Computed values

| Formula | Symmetry | Case | Method | Result |
|---|---|---|---|---|
| Ag$_3$Mg$_5$ | Amm2 | - | PET-OMat-S (machine-learned potential) | average volume per atom 19.6 A^3/atom |
| Hg2SeS | P-4m2 | -3.6% biaxial strain in the (100) plane | LDA | lattice parameter c 5.750 Å; ρ$_{calc}$ 8.314 g/cm^3; mean nearest-neighbour distance 2.535 Å; min. Hg–1NN distance 2.515 Å; longest center-to-vertex distance in the Hg coordination polyhedron 2.608 Å; ε$_{zz}$ (z normal to the (100) plane) 3.958 % |
| YMnCo | Imma | +2% biaxial strain in the (001) plane | PBEsol | unit-cell parameter a 5.167 Å; b 5.302 Å; lattice parameter c 6.780 Å; ρ$_{calc}$ 7.250 g/cm^3; mean nearest-neighbour distance 2.619 Å; min. Co–1NN distance 2.510 Å |
| Cu3Au-type PtCu$_3$ | - | at p = 5 GPa | revPBE | average volume per atom 12.8 A^3/atom |
| cubic CaZrO3 | Pm-3m | at 3 GPa | PBEsol | lowest optical-branch frequency at the BZ center (negative for an imaginary mode) -184.2 cm^-1 |
| Li$_2$TaNbS$_6$ | R-3 | - | SevenNet-l3i5 (machine-learned potential) | average volume per atom 19.1 A^3/atom |
| Mo3ReS8 | Imm2 | - | PBE+D3(BJ) | electronic density of states near the Fermi level (within about 0.4 eV) 0.242 states/eV per atom |
| rubidium magnesium fluoride | Pm-3m | constrained to the KMgF$_3$ lattice | WC | Poisson's ratio from the Hill-averaged bulk and shear moduli 0.249; polycrystalline P-wave velocity 6.059 km/s; shear sound speed (polycrystalline) 3.502 km/s; Θ$_D$ (elastic) 495.0 K |